First-principles data

Within PBEsol on HSE06 geometries, the Ta interstitial (Ta_i) in m-hafnium(IV) oxide (charge -2, spin 1/2, about C1 symmetry, nucleus: Ta with 5 O at 2.12 to 2.22 Å and 3 Hf at 2.56 to 2.84 Å, part of the defect and with the most spin) (remark: transition-metal guests' couplings missed their lab check; this charge is never the stable one; much of the isotropic part may be the PAW potential's error; the PAW potential made test molecules' isotropic parts too large; the orbital term is left out, and may be large; the isotropic part lacks core polarization) is found to have an isotropic part a_iso of the ¹⁸¹Ta hyperfine tensor of 215 MHz.
Within optB88-vdW//rev-vdW-DF2, loss of one H atom from adsorbed AlH(CH3)I to the surface, forming Al(CH3)I* and H*, on Al-terminated Al3Ti(110) (remark: the same calculation in rev-vdW-DF2 missed its lab check) is found to have a barrier height from the adsorbed reactant to the transition state of 0.38 eV and an apparent activation barrier, referenced to the gas-phase reactant of -1.51 eV.
an interstitial O2 molecule in amorphous In-Ga-Zn oxide (In:Ga:Zn = 4:2:3) (at a site beside a void where it rests at charge 0 as a triplet O2 molecule, with O bonded to no metal, and O bonded to In at 2.58 Å, Fermi level at the conduction band minimum, against O2 gas) was studied in DD-PBE0 (remark: a learned potential made the glass; not checked against measurements, and a related check on crystals missed; without dispersion; one site in one model), where its defect formation energy E^f[X^q] for q = 0 equals 1.42 eV, its defect formation energy E^f[X^q] for q = -1 equals 0.17 eV and its defect formation energy E^f[X^q] for q = -2 equals -0.87 eV.
Within DFT (r2SCAN), interstitial fluorine in amorphous indium gallium zinc oxide (In:Ga:Zn = 3:1:1) (charge: -1, species: fluoride, F neighbors: In 2.15 Å, In 2.27 Å) (remark: a learned potential made the glass) is found to have a highest harmonic LVM wavenumber of the defect in a rigid host of 333 cm⁻¹ and a Bader charge on that F atom of -0.79 e.
Within ωB97M-V//PBE0-D3(BJ), the gas-phase reaction TeBr2 → TeBr + Br (remark: spin-orbit coupling is treated only roughly) is found to have a BDE at 298 K of 187.7 kJ/mol, a ΔG_r at 298 K and 1 bar of 154 kJ/mol, a ΔG_r at 500 K and 1 bar of 130 kJ/mol and a ΔG_r at 700 K and 1 bar of 106 kJ/mol.
A C atom (bonded to H, C and S, and to O of the surface) of intact adsorbed thiophene on Ru(0001) surface with a 1/4 ML p(2×2) oxygen adlayer in hcp hollow sites (coverage = 0.99/nm2) was studied in r²SCAN+rVV10 (remark: partly dissociated, with a bond stretched by over 18%; a bond of the surface opens), where its length of the C–H bond equals 1.10 Å, its d(C–C) equals 1.51 Å, its length of the C–S bond equals 2.04 Å, its C–O bond length to the surface equals 1.32 Å and its vertical distance above the highest heavy atom of the adsorbate-free surface equals 1.5 Å.
Within r²SCAN ΔSCF on HSE06 geometries, a Hf atom (bonded to 7 O at 2.05 to 2.44 Å; 2.5 Å into the amorphous HfO2 from the interface) in a stack of HfO2 on Ge(001) (remark: atoms' shifts narrowly missed their lab check; one small model of the interface; the frozen core made Hf's shifts 21% too large in test molecules) is found to have a ΔE_B(Hf 4f) referenced to the average line position inside the a-HfO2 layer of 0.36 eV.
charge-compensated In-doped tetragonal HfO2 (P42/nmc) with In on 12.5% of cation sites and vacancies on 3.12% of O sites (zero stress, one Hf28In4O62 special quasirandom structure (SQS)) was studied in DFT (LDA) (remark: the same calculation in r2SCAN+rVV10 missed its lab check; the tetragonal cell is distorted, and is tetragonal only on average; the cell is held, and may deform if free), where its direction-averaged clamped-strain static permittivity equals 29.3, its smallest principal value of ε_r^S (static) equals 22.2, its intermediate principal component of the static permittivity tensor (clamped) equals 32.1 and its highest principal component of the static clamped-strain permittivity equals 33.5.
the N_O defect in amorphous In2O3 (on a fourfold-coordinated O site with In neighbors at 2.06, 2.08, 2.19 and 2.24 Å in the defect-free host) was studied in HISS (remark: a learned potential made the glass; not checked against measurements, and a related check on crystals missed; a single hole may be bound too weakly; one site in one model), where its effective U parameter (correlation energy) equals -0.36 eV.
An atomic Cl adsorbate on the (111)-oriented surface of copper (Cu) (No. 225) (surface: unreconstructed (557), step type: A, terrace width: 12.4 Å, step length per Cl: 7.6 Å, site: hcp hollow at step, coordination: 2 Cu (terrace) + 1 Cu (step foot)) was studied in DFT (PBEsol), where its height relative to the unrelaxed step edge equals -0.19 Å, its lateral offset from the unrelaxed step edge toward the lower terrace equals 3.12 Å and its minimum Cl-Cu distance equals 2.33 Å.
the elementary step Al(acac)(CH3CH(CH2)CH3)2* → Al(acac)(CH3CH(CH2)CH3)* + CH3CH(CH2)CH3* over NiAl(110) with mixed Al/Ni termination (acac: acetylacetonate) was studied in harmonic transition-state theory on RPBE//rev-vdW-DF2, where its log10 of the reverse rate coefficient in s⁻¹ per surface site at 300 °C, for unit coverages of the reacting species equals -3.2 and its common logarithm of the reaction probability per molecule striking the surface from the gas at 300 °C equals -25.9.
Within LC-ωPBE-D3(BJ)/SMD//B3LYP-D4 with no outer waters, the aqueous conversion of [CeCl2(H2O)7]⁺ (capped square antiprismatic, doublet) to [CeCl2(H2O)5]⁺ (capped trigonal prismatic, doublet) (balanced by liquid water) (remark: not checked against measurements) is found to have a standard free energy change ΔG° at 25 °C of -5.0 kJ/mol.
Within DD-r²SCAN, the H–F complex (H_i–F_i) in quartz (silicon(IV) oxide) (No. 154) (lowest-energy structure taken separately for each charge) (remark: the pair may not be bound; not checked against measurements) is found to have an ε(2−/0) − E_v of 8.35 eV, a pressure coefficient of ε(0/-2) − E_V of -18 meV/GPa and a pressure coefficient of the (0/-2) transition level relative to the conduction band, as depth below the CBM of 147 meV/GPa.
gaseous Mg(NHMe)2 (name: bis(methylamido)magnesium) was studied in ωB97X-D3(BJ), where its centre-to-ligand Mg–N distance equals 1.893 Å and its θ_N-Mg-N equals 179 deg.
Within HSE06 on r²SCAN geometries, an In atom (bonded to 5 O; 3.89 Å from the defect) at an O vacancy holding one H (charge +1; as H on metal; the missing O was bonded to 1 Ga and 2 Zn; nearest metals Ga at 1.7 Å, Zn at 2.0 Å, Ga at 3.0 Å, Zn at 3.1 Å and Ga at 3.7 Å) in a-InGaZnO4 at a low density of 5.53 g/cm³ (remark: such values missed their lab check, which had only other elements; a learned potential made the glass) is found to have a ¹¹⁵In quadrupolar coupling constant C_Q of 173 MHz.
Within r²SCAN+rVV10, SiH2Cl2 on CH3-terminated Si(111), all top-layer Si dangling bonds capped by CH3 (molecular adsorbate, areal density 0.87 nm⁻²) is found to have a nearest nonbonded approach of adsorbate Cl to surface H of 3.09 Å, a largest-magnitude change in Si-Cl bond length on adsorption (signed) of 0.002 Å and a largest-magnitude change in Si-H bond length on adsorption (signed) of -0.001 Å.